Relaxed structures from a DFT study of these cases:
- bis(diethylamino)silane adsorbed on a full inhibitor layer of butanethiol (bound by BuSH → C4H9S* + ½ H2; 6.1 per nm²) on bare Cu(111)
- the reaction SiH2(NEt2)2 → C8H21N2Si* + H* (by C-H scission; SiH2(NEt2)2 = bis(diethylamino)silane) at a full inhibitor layer of butanethiol (bound by BuSH → C4H9S* + ½ H2; 6.1 per nm²) on bare Cu(111)
- the reaction [C4H9S]* + SiH2(NEt2)2 → NEt2* + [C4H9S]SiH2(NEt2) (SiH2(NEt2)2 = bis(diethylamino)silane) at a full inhibitor layer of butanethiol (bound by BuSH → C4H9S* + ½ H2; 6.1 per nm²) on bare Cu(111)
- the reaction SiH2(NEt2)2 → SiH(NEt2)2* + H* (SiH2(NEt2)2 = bis(diethylamino)silane) at a full inhibitor layer of butanethiol (bound by BuSH → C4H9S* + ½ H2; 6.1 per nm²) on bare Cu(111)
- bis(diethylamino)silane adsorbed on a full inhibitor layer of butanethiol (bound by BuSH → C4H9S* + ½ H2; 6.1 per nm²), less one molecule per cell, on bare Cu(111)
- the reaction SiH2(NEt2)2 → C8H21N2Si* + H* (by C-H scission; SiH2(NEt2)2 = bis(diethylamino)silane) at a full inhibitor layer of butanethiol (bound by BuSH → C4H9S* + ½ H2; 6.1 per nm²), less one molecule per cell, on bare Cu(111)
- the reaction [C4H9S]* + SiH2(NEt2)2 → NEt2* + [C4H9S]SiH2(NEt2) (SiH2(NEt2)2 = bis(diethylamino)silane) at a full inhibitor layer of butanethiol (bound by BuSH → C4H9S* + ½ H2; 6.1 per nm²), less one molecule per cell, on bare Cu(111)

They can include metastable forms and reference structures, such as a clean host or a free molecule. Learned potentials proposed many of the starting structures, and made any amorphous part.

A slab (C32Cu108H72S8), relaxed in r2SCAN+rVV10 with the first 54 atoms held:
220
Lattice="13.0813 0 0 -6.5407 11.3288 0 0 0 27.5" pbc="T T F"
Cu 2.907 0 6
Cu 7.267 0 6
Cu 11.628 0 6
Cu 0.727 1.259 6
Cu 5.087 1.259 6
Cu 9.448 1.259 6
Cu -1.454 2.518 6
Cu 2.907 2.518 6
Cu 7.267 2.518 6
Cu 0.727 3.776 6
Cu 5.087 3.776 6
Cu 9.448 3.776 6
Cu -1.454 5.035 6
Cu 2.907 5.035 6
Cu 7.267 5.035 6
Cu -3.634 6.294 6
Cu 0.727 6.294 6
Cu 5.087 6.294 6
Cu -1.454 7.553 6
Cu 2.907 7.553 6
Cu 7.267 7.553 6
Cu -3.634 8.811 6
Cu 0.727 8.811 6
Cu 5.087 8.811 6
Cu -5.814 10.07 6
Cu -1.453 10.07 6
Cu 2.907 10.07 6
Cu 1.454 0 8.055
Cu 5.814 0 8.055
Cu 10.174 0 8.055
Cu -0.727 1.259 8.055
Cu 3.634 1.259 8.055
Cu 7.994 1.259 8.055
Cu 1.454 2.518 8.055
Cu 5.814 2.518 8.055
Cu 10.174 2.518 8.055
Cu -0.727 3.776 8.055
Cu 3.634 3.776 8.055
Cu 7.994 3.776 8.055
Cu -2.907 5.035 8.055
Cu 1.454 5.035 8.055
Cu 5.814 5.035 8.055
Cu -0.727 6.294 8.055
Cu 3.634 6.294 8.055
Cu 7.994 6.294 8.055
Cu -2.907 7.553 8.055
Cu 1.454 7.553 8.055
Cu 5.814 7.553 8.055
Cu -5.087 8.811 8.055
Cu -0.727 8.811 8.055
Cu 3.634 8.811 8.055
Cu -2.907 10.07 8.055
Cu 1.454 10.07 8.055
Cu 5.814 10.07 8.055
Cu 6.527 1.24 10.13
Cu 2.167 1.254 10.126
Cu 10.89 1.258 10.141
Cu -0.01 2.512 10.084
Cu 4.361 2.513 10.13
Cu 8.711 2.51 10.073
Cu 2.193 3.737 10.105
Cu 6.528 3.752 10.101
Cu 10.895 3.767 10.12
Cu -0.023 5.025 10.098
Cu 4.365 5.022 10.106
Cu 8.693 5.031 10.111
Cu -2.195 6.277 10.098
Cu 2.193 6.299 10.091
Cu 6.533 6.301 10.082
Cu -0.004 7.541 10.083
Cu 4.362 7.536 10.101
Cu 8.726 7.53 10.103
Cu -2.195 8.802 10.118
Cu 2.176 8.802 10.13
Cu 6.522 8.815 10.134
Cu -4.37 10.06 10.087
Cu 0.001 10.06 10.111
Cu 4.364 10.081 10.089
Cu -6.533 11.317 10.109
Cu -2.176 11.306 10.114
Cu 2.181 11.309 10.099
Cu 9.441 1.276 12.148
Cu 7.262 2.576 12.128
Cu 0.761 3.801 12.103
Cu 9.396 3.752 12.099
Cu 2.898 5.01 12.098
Cu 7.224 5.049 12.125
Cu 0.762 6.267 12.097
Cu 5.104 6.336 12.149
Cu -1.459 7.502 12.095
Cu 7.259 7.526 12.119
Cu -3.627 8.798 12.142
Cu 5.063 8.812 12.149
Cu 2.936 10.12 12.141
Cu -3.661 11.295 12.095
Cu 0.743 11.256 12.149
Cu 5.09 11.296 12.148
Cu 5.12 1.245 12.165
Cu 0.723 1.297 12.155
Cu 2.889 2.548 12.231
Cu -1.452 2.599 12.171
Cu 5.087 3.749 12.195
Cu -1.362 5.057 12.186
Cu 9.43 6.293 12.184
Cu 2.916 7.452 12.179
Cu 0.774 8.763 12.15
Cu -5.826 10.115 12.181
Cu -1.462 10.076 12.178
S 7.84 1.299 13.902
S 12.304 1.271 13.917
S -2.816 5.035 13.894
S 3.378 8.813 13.938
S -5.049 8.872 13.932
S -0.629 8.879 13.916
S 3.737 1.31 13.953
S 5.456 5.119 14.007
H 7.455 6.106 14.946
H 7.534 4.333 14.995
H 5.351 7.98 15.065
H 9.739 2.116 15.156
C 6.891 5.198 15.18
H -1.741 6.701 15.244
H 5.21 9.744 15.191
H 1.078 10.017 15.17
H -3.62 10.338 15.21
H 9.543 0.362 15.315
H 1.051 0.482 15.274
C 9.013 1.32 15.336
H 0.942 2.25 15.298
H 5.431 2.357 15.298
H -3.069 8.662 15.287
C 4.661 8.801 15.271
C 0.364 1.325 15.378
C -3.947 9.305 15.359
C 0.043 9.757 15.397
C 4.361 2.201 15.457
H 3.868 3.175 15.472
C -2.477 5.926 15.472
H -0.54 10.676 15.487
H -3.417 6.402 15.767
H -1.058 4.498 16.212
C -1.993 4.967 16.542
H 0.577 8.001 16.501
H 12.003 0.36 16.635
C 8.242 1.522 16.628
H 7.757 2.505 16.607
C 6.356 5.216 16.602
C 3.974 8.647 16.616
C -0.065 8.881 16.629
H 4.582 0.428 16.65
H 7.434 0.786 16.693
C -0.446 1.255 16.66
C 4.079 1.4 16.713
H -1.131 2.108 16.701
H 10.358 4.157 16.658
H 5.674 6.067 16.719
H 3.466 7.675 16.651
H 7.943 8.101 16.67
H -1.091 8.511 16.723
C -4.701 9.106 16.657
H 3.189 9.407 16.708
H -5.55 9.798 16.696
H 3.007 1.186 16.773
H 5.751 4.321 16.77
H 8.129 4.434 17.55
H 8.066 6.18 17.498
C 7.452 5.288 17.663
H 5.728 8.025 17.706
H 5.442 9.746 17.732
H 1.153 0.418 17.832
H 9.936 2.153 17.798
H -0.991 6.415 17.773
H -2.977 8.593 17.834
C 4.936 8.777 17.792
H 1.337 10.007 17.816
H 9.634 0.433 17.857
C 0.423 1.231 17.915
C 9.134 1.41 17.861
H 5.604 2.315 17.923
C -1.784 5.669 17.88
C -3.82 9.293 17.888
C 0.313 9.626 17.905
H -3.381 10.295 17.873
C 4.526 2.124 17.98
H 1.009 2.157 17.97
H 4.043 3.107 18.022
H -0.331 10.508 18.003
H -2.693 6.223 18.143
H -0.535 4.133 18.763
C -1.436 4.703 19.002
C 6.88 5.312 19.075
H 0.833 7.879 19.08
C 4.237 8.645 19.137
H 12.133 0.113 19.172
C -0.39 1.052 19.191
C 8.366 1.595 19.163
H 7.889 2.577 19.201
H -2.249 3.988 19.163
H 6.247 6.191 19.226
H 3.745 7.673 19.229
H 8.105 8.06 19.248
C 0.193 8.763 19.153
C -4.58 9.078 19.19
H 4.712 0.374 19.255
H 7.578 0.844 19.264
H 3.139 1.164 19.346
C 4.213 1.346 19.252
H 11.967 1.859 19.315
H 6.26 4.43 19.259
H -0.835 8.418 19.293
H 3.468 9.413 19.257
H -5.428 9.764 19.269
H 7.668 5.332 19.831
H -1.263 5.226 19.945
H 9.024 1.509 20.031
H 4.94 8.744 19.967
H 0.252 1.04 20.075
H 4.54 1.889 20.141
H -3.939 9.238 20.06
H 0.487 9.312 20.05
